{"compound": "SiF2N(CH3)2 on Si/Ti-terminated Ti5Si3(0001)", "method": "rev-vdW-DF2", "remark": "the program warned about an electronic state", "net Bader charge of the adsorbate [e]": -0.75, "adsorbate-induced work function change, one adsorbate per 1.44 nm² [eV]": -0.21, "maximum harmonic vibrational wavenumber of the adsorbate [cm⁻¹]": 3027}
{"compound": "SiH2I* on Si-terminated tetragonal WSi2(112) with F* preadsorbed at 14.5 nm⁻²", "system": "1.24 nm² cell", "method": "rev-vdW-DF2", "remark": "the surface itself rearranges; the layer rearranges into a lower form than its reference; the layer has a lower arrangement that the search missed; may include a further rebuilding of the surface", "net Bader charge of the adsorbate [e]": 0.24, "adsorption-induced work function change [eV]": -0.41, "maximum harmonic vibrational wavenumber of the adsorbate [cm⁻¹]": 2204}
{"compound": "atomic hydrogen adsorbed on ruthenium (10-15) with boron preadsorbed at 23.6 atoms/nm²", "system": "1.35 nm² cell", "method": "rev-vdW-DF2", "remark": "the search may have missed a lower arrangement of the layer", "net Bader charge of the adsorbate [e]": -0.50, "adsorption-induced work function change [eV]": -0.01, "maximum harmonic vibrational wavenumber of the adsorbate [cm⁻¹]": 2414}
{"compound": "SiH2CH3 adsorbed on Ru/Si-terminated CsCl-type RuSi(110) precovered with 8.2 CH3 per nm²", "system": "0.97 nm² cell", "method": "rev-vdW-DF2", "remark": "the surface itself rearranges; the layer rearranges into a higher form than its reference, and a lower one may exist", "net Bader charge of the adsorbate [e]": 0.19, "adsorption-induced work function change [eV]": -0.47, "maximum harmonic vibrational wavenumber of the adsorbate [cm⁻¹]": 3015}